First-principles data

[r²SCAN] Ti2CrNi (Fm-3m): DOS at the Fermi level = 0.51 per eV per atom
[r²SCAN] TaCoNiGa (F-43m): DOS at the Fermi level = 0.44 per eV per atom
[r²SCAN] Hf3TaN (Pmn21): DOS at the Fermi level = 0.58 per eV per atom
[r²SCAN] BaSr2Ga2Si2 (Immm): DOS at the Fermi level = 0.27 per eV per atom
[r²SCAN] Ca2Ag3Al2 (C2/m): DOS at the Fermi level = 0.43 per eV per atom
[r²SCAN] CoPd3 (P63/mmc): DOS at the Fermi level = 1.05 per eV per atom
[r²SCAN] PdAu (C2/m): DOS at the Fermi level = 0.53 per eV per atom
[r²SCAN] Sc2InN (P63/mmc): DOS at the Fermi level = 0.54 per eV per atom
[r²SCAN] FePt2Au (R-3m): DOS at the Fermi level = 0.57 per eV per atom
[r²SCAN] CaBi3O6 (R-3): DOS at the Fermi level = 0.25 per eV per atom
[r²SCAN] Mn4CoPt15 (P4/mmm): DOS at the Fermi level = 0.76 per eV per atom
[r²SCAN] ScVCo (Imma): DOS at the Fermi level = 0.77 per eV per atom
[r²SCAN] Ni6Zn2Ge (P-62m): DOS at the Fermi level = 0.71 per eV per atom
[r²SCAN] Hf2Au2In (P42/mnm): DOS at the Fermi level = 0.37 per eV per atom
[r²SCAN] HfPtAu (P4/mmm): DOS at the Fermi level = 0.34 per eV per atom
[r2SCAN+U] Li3Ni2PtO6 (C2/m): DOS at the Fermi level = 0.48 per eV per atom